DFT results

orthorhombic Li₅Ge₂ (Immm) | DFT-PBE | magnetic moment: 0.00 μB per atom
cubic Rh₇Sc₄Ge₆ (Im3̄m) | DFT-PBE | magnetic moment: 0.00 μB per atom